Simulation summary

compound & space group & case & method & remark & result \\
\hline
AsGaGeSe & P3m1 & - & rev-vdW-DF2 & without LO-TO splitting & ω$_{max}$(Γ) 300 1/cm \\
Hg$_{2}$Pb$_{2}$Se$_{3}$Te & Fmm2 & - & r2SCAN meta-GGA & doubtful & hole effective mass m$_{h}$* harmonically averaged over directions 0.802 mₑ \\
Mg$_{3}$Se$_{5}$Sn$_{3}$Te & P3m1 & - & DFT-LDA & doubtful & hole effective mass m$_{h}$* harmonically averaged over directions 0.514 mₑ \\
Bi$_{4}$SSe$_{2}$ & R$\bar{3}$m & - & BEEF-vdW & - & density of electronic states g(E) within roughly 0.2 eV on either side of the Fermi level 0.138 states/eV per atom \\
Al$_{2}$GaN$_{3}$ & I4/mmm & - & HSE06 hybrid DFT & - & V/N 9 Å³/atom \\
GaIrMo$_{4}$Nb$_{2}$ & Pm & - & r2SCAN meta-GGA & - & V/N 16 Å³/atom \\
AgLaPtAu & R3m & - & DFT (PBEsol) & - & formation enthalpy -0.6 eV atom⁻¹ \\
Al3NPAs & P3m1 & - & SCAN & doubtful: it includes the strain energy of another functional's geometry & formation enthalpy -0.6 eV atom⁻¹ \\
rock-salt BaTe & - & - & rev-vdW-DF2 & without LO-TO splitting & ω$_{max}$(Γ) 96 1/cm \\
AuPtVW & Pmmm & - & DFT (PBEsol) & - & K$_{0}$ 265 GPa \\
Al$_{2}$As$_{3}$PSr$_{3}$ & C2 & - & DFT (PBEsol) & - & longitudinal sound velocity v$_{l}$ (polycrystalline) 4.688 km/s; transverse acoustic velocity v$_{T}$ in polycrystalline form 2.696 km/s; Debye temperature from elastic constants 301.8 K \\
NaRbS$_{2}$Zn & C2/c & +1.8% [010]/[100] shear strain & RS-DDH+SOC & - & theoretical E$_{g}$ (direct) 4.230 eV \\